Formula	Case	Functional	Remark	Result
silanol-terminated SiO<sub>2</sub> (α-cristobalite, (101) face) with 4.9 single ≡Si–OH sites per nm²	O atom (in Cl4HMoO; bonded to H and Mo; donating an H bond to O) of the adsorbed product of the step O-H* + MoOCl4 → O-MoCl4(OH)*, coverage 0.61 per nm²	r2SCAN ΔSCF on r2SCAN+rVV10 geometries	not checked against measurements; the product may have lower forms	O 1s XPS chemical shift referenced to the O atom bonded to Mo in the free MoOCl<sub>4</sub> molecule -1.38 eV; initial-state contribution to the O 1s core-level shift relative to O bonded to Mo in gas-phase MoOCl<sub>4</sub> -0.81 eV; final-state contribution to the O 1s core-level shift relative to O bonded to Mo in gas-phase MoOCl<sub>4</sub> -0.57 eV
Si substituting for Hf at the 180° domain wall on (010) in ferroelectric orthorhombic (Pca2_1) HfO<sub>2</sub>	with the tetragonal pattern reversed and the polar layers in register, which is locally Pbca, at +1% biaxial strain across the polar axis, charge 0, defect at (0, 0, 0) of the non-polar parent's cell, one defect per 53 Å² of wall, wall moving with oxygen crossing the cation plane	r2SCAN+rVV10	not checked against measurements; a lower path may be missing	barrier to the wall stepping through the defect in the more favourable direction 0.755 eV; domain-wall step barrier through the defect, harder direction 1.133 eV; overall energy barrier for the domain wall to pass the defect, easier direction 1.472 eV; ΔE<sub>barrier</sub> for the DW to pass the defect, overall, harder direction 1.472 eV
InGaZnO<sub>4</sub> quenched into the amorphous state at 3 K ps⁻¹	In atom (neighbours O at 2.16, 2.16, 2.17, 2.22, 2.22 and 2.24 Å; nearest metal Ga at 3.05 Å; 5.52 Å from the defect) at an O vacancy holding one H (charge 0; as H on metal; the missing O was bonded to 2 In, 1 Ga and 1 Zn; nearest metals In at 1.6 Å, Ga at 2.3 Å, Zn at 2.3 Å, In at 2.4 Å and Ga at 3.4 Å)	r²SCAN	not checked against measurements; a learned potential made the glass; it may ionize in a larger cell; this method's Ga and In couplings were 30 to 70% too small in two measured radicals; the isotropic part lacks core polarization; this form is never the stable one in HSE06	¹¹⁵In hyperfine tensor average (A<sub>xx</sub> + A<sub>yy</sub> + A<sub>zz</sub>)/3 95.0 MHz; A<sub>min</sub>(¹¹⁵In) (hyperfine principal value of smallest magnitude) 94.5 MHz; second-strongest principal hyperfine coupling to the indium-115 nucleus 94.7 MHz; principal ¹¹⁵In hyperfine coupling constant of greatest magnitude 96.0 MHz
4H-SiC	As–vacancy complex (As<sub>Si</sub>–Va<sub>C</sub>), on the hexagonal site of Si and the quasi-cubic site of C, net spin 1 μB at charge 0 and 0 μB at charge -1	DD-r2SCAN + one-dimensional multiphonon theory with HSE06 coupling	depends on where the coupling is taken; such values missed their lab check badly, and real capture can be far faster	electron-capture cross section of the 0 charge state at 300 K, direct multiphonon process 3.4e-16 cm²
diamond cubic Si	interstitial C atom, charge -1, spin 1/2, about Cs symmetry	DD-PBE0 on HSE06 geometries	-	total carbon spin population 0.01 electrons; total silicon spin population 0.99 electrons
loss of one O atom from adsorbed OBO to the Ir(111) surface, leaving BO* and O*	-	harmonic transition-state theory on r2SCAN+rVV10//rev-vdW-DF2	the same calculation in rev-vdW-DF2 missed its lab check on barriers	base-10 logarithm of the forward reaction rate constant in s⁻¹ at 200 °C -3.7; base-10 logarithm of the forward reaction rate constant in s⁻¹ at 300 °C -0.8; base-10 logarithm of the forward reaction rate constant in s⁻¹ at 400 °C 1.2; log10(k<sub>rev</sub>/s⁻¹) at 300 °C, per site at unit coverages 4.7
amorphous multicomponent oxide with In, Ga and Zn cations in a mole ratio of 3:1:2	O atom (neighbours Zn at 1.95 Å (which has 3 O), In at 2.17 Å (6 O), In at 2.20 Å (6 O), In at 2.23 Å (6 O); 2.58 Å from the defect) at interstitial H (charge 0; as H on metal; nearest metals Zn at 1.7 Å, Zn at 1.8 Å, Zn at 3.0 Å, In at 3.6 Å and In at 3.7 Å)	r²SCAN	a learned potential made the glass; the structure isn't a minimum in HSE06; this form is never the stable one in HSE06	Fermi contact coupling A<sub>iso</sub> of ¹⁷O -18.7 MHz; smallest-magnitude principal component of the oxygen-17 hyperfine interaction 0.1 MHz; principal value of A(¹⁷O) with the second-largest magnitude 0.2 MHz; ¹⁷O HFC tensor principal value of greatest magnitude -56.4 MHz
dipolar dissociation (DD) channel e⁻ + PF<sub>5</sub> → F⁻ + [PF<sub>4</sub>]⁺ + e⁻ (gas phase)	-	ωB97M-V//ωB97X-D3(BJ)	not checked against measurements	thermochemical threshold at 0 K 9.79 eV
B-doped wurtzite AlN with B on 4.17% of cation sites	stress-free, one quasi-random Al46B2N48 cell	LDA	the same calculation in r2SCAN+rVV10 missed its lab check	k_t² 7.5 %
reaction 3/13 Al3Ti(s) + Ti(CH3)Cl3(g) → 9/13 AlCl3(s) + TiC(s) + 3/13 TiCl4(g) + 3/2 H2(g)	-	r2SCAN+rVV10//rev-vdW-DF2	this method missed its lab check, putting depositions too far uphill	reaction energy (electronic) -1.63 eV; reaction Gibbs energy at 200 °C with all gaseous species at partial pressures of 1 bar -1.82 eV; reaction Gibbs energy at 300 °C with all gaseous species at partial pressures of 1 bar -1.81 eV; reaction Gibbs energy at 400 °C with all gaseous species at partial pressures of 1 bar -1.81 eV
AlN(11-20) (clean surface)	reaction GaH(g) → GaH* (adsorption of a growth species), 1.07 nm² cell	HSE06-D3(BJ)//r2SCAN+rVV10	its k-points omit Γ, so the gap may be too wide	calculated gap of the thin slab with its surface states (before adsorption) 4.76 eV; highest occupied level of the slab (before adsorption, relative to vacuum) -6.56 eV; lowest unoccupied level of the slab (before adsorption, relative to vacuum) -1.80 eV; calculated gap of the thin slab with its surface states (with the molecule adsorbed) 3.34 eV; highest occupied level of the slab (with the molecule adsorbed, relative to vacuum) -5.83 eV; lowest unoccupied level of the slab (with the molecule adsorbed, relative to vacuum) -2.49 eV
monolayer BN on a polar monolayer of CuInP2Se6	√7×√7 on 1×1 cells, rotated by 19°, the polar layer strained to fit, the polar layer's dipole away from BN, which lies on its side without the Cu	HSE06 on r2SCAN+rVV10 geometries	not checked against measurements	valence band maximum relative to the vacuum above (at K in the supercell's folded zone) -6.424 eV; VBM weight on layer 1 from the bottom 100 %; VBM weight on layer 2 from the bottom 0.00 %; E<sub>CBM</sub> at the supercell Γ point with the upper vacuum level set to zero -4.673 eV; layer 1 character of the conduction-band minimum (bottom layer = 1) 100 %; layer 2 character of the conduction-band minimum (bottom layer = 1) 0.00 %
clean Pt(111) surface	reaction Mo(MeCp)(CO)2(NO) → Mo(MeCp)(CO)(NO)* + CO* (Mo(MeCp)(CO)2(NO) = dicarbonyl(methylcyclopentadienyl)(nitrosyl)molybdenum), 1.07 nm² cell	RPBE//r2SCAN+rVV10	not checked against measurements; its electronic state is in doubt	ΔE, separated reactants → adsorbed products, annealed surface -1.52 eV
WCl<sub>5</sub>/β-Si<sub>3</sub>N<sub>4</sub>(0001) adsorption system with site densities of 6.0 per nm² for NH<sub>2</sub> and 6.0 per nm² for NH	coverage 0.67 per nm², intact	r2SCAN+rVV10	-	minimum W-N distance between adsorbate W and surface N 2.28 Å; closest H···Cl hydrogen-bonding contact, surface N-H as donor 2.39 Å; largest adsorption-induced change in W-Cl bond length 0.111 Å
gaseous GeCl2(NHMe2)	name: dichloro(dimethylamine)germanium	ωB97M-V//ωB97X-D3(BJ)	-	change in cation energy upon geometry optimization from the neutral structure -0.65 eV
monoanion [B(HPO<sub>4</sub>)(OH)<sub>2</sub>]⁻ in water solution	trigonal planar, singlet, ligand bound by 1 phosphoryl O, protonated at phosphoryl O; ligand, in any protonation state: phosphate	B3LYP-D4/C-PCM with no outer waters	-	bond length from B to the ligand's phosphoryl O 1.391 Å; shortest boron–hydroxide bond length 1.362 Å; maximum B–OH bond distance 1.367 Å
the reaction CH3CO* → CH2CO* + H* on Si-terminated IrSi(011) (axes b < a < c)	-	RPBE//rev-vdW-DF2	-	activation energy (E<sub>a</sub>) relative to the adsorbed reactant state 1.28 eV
clean α-Al<sub>2</sub>O<sub>3</sub>(0001) surface	surface Al atom (bonded to 3 O, and to S of the adsorbate; 0.3 Å above the adsorbate-free surface's top heavy atom) beside intact adsorbed EtSH, coverage 0.73 per nm²	HSE06 ΔSCF on r2SCAN+rVV10 geometries	its lab check passed, but had no case like this; its calibration, in a metal, may not carry over	Al 2p3/2 core-electron binding energy (CEBE) from the adsorbate-free substrate's vacuum level on a scale anchored to one measured line 78.37 eV
unsupported 6-cation-layer HfO<sub>2</sub> (001) slab cleaved from the tetragonal P42/nmc phase	indexed on a 3.6 × 3.6 × 5.2 Å cell, with 2 HF taken up on each face per 25 Å² cell	r2SCAN+rVV10	not checked against measurements; it may have no barrier to the lower form; only metastable	mean Bader charge of the cations in cation layer 1, counted inward from the surface and averaged over the two faces 2.67 e; mean Bader charge of the cations in cation layer 2, counted inward from the surface and averaged over the two faces 2.69 e; mean Bader charge of the cations in cation layer 3, counted inward from the surface and averaged over the two faces 2.67 e
SiH<sub>4</sub> adsorbate on Ni(111)	-	rev-vdW-DF2	some starts fell apart, so it may be short-lived	nearest surface Ni distance from adsorbate Si 2.21 Å; nearest surface Ni distance from adsorbate H 1.54 Å; maximum Si–H bond distance in the adsorbate 1.81 Å
the gas-phase ion-pair formation e⁻ + CH3CO → CMe⁺ + O⁻ + e⁻	parent molecule: acetyl radical	PBE0-D3(BJ)//ωB97X-D3(BJ)	not checked against measurements	thermochemical threshold at 0 K 15.07 eV
Chevrel-phase SnMo<sub>6</sub>Se<sub>8</sub>	r2SCAN structure	r2SCAN + Boltzmann transport with a constant mean free path	this method missed its lab check; the mean Hall coefficient's sign depends on the scattering that is assumed; the bands' parts of the mean Hall coefficient nearly cancel, so unequal scattering could change even its sign	ordinary low-field Hall coefficient R<sub>H</sub> for B ∥ a at 295 K (negative for electrons) 6.45 ×10⁻¹⁰ m³/C; normal Hall coefficient at 295 K in a weak magnetic field parallel to c (negative for n-type conduction) -2.01 ×10⁻¹⁰ m³/C; direction-averaged ordinary low-field Hall coefficient R<sub>H</sub> at 295 K (negative for electrons) 3.63 ×10⁻¹⁰ m³/C
gas-phase dissociation MoCl3(NEtMe)⁺ → MoCl3 + NEtMe⁺ (rearranged)	-	ωB97M-V//ωB97X-D3(BJ)	not checked against measurements	E<sub>diss</sub> at 0 K 0.40 eV
isolated system of one neutral indium atom and one neutral osmium atom	lowest electronic state found, head-on collision, by centre-of-mass energy	scalar-relativistic LDA	not checked against measurements; lacks spin-orbit coupling, which matters here	turning-point distance for a collision energy of 1 eV 1.947 Å; turning-point distance for a collision energy of 3 eV 1.877 Å; turning-point distance for a collision energy of 10 eV 1.718 Å; turning-point distance for a collision energy of 30 eV 1.501 Å; turning-point distance for a collision energy of 100 eV 1.231 Å